Calculated properties

| crystal | symmetry | functional | remark | energy of formation [eV/atom] |
|---|---|---|---|---|
| Na₂Al₂SiPb | #99 | revPBE | doubtful: it includes the strain energy of another functional's geometry | -0.04 |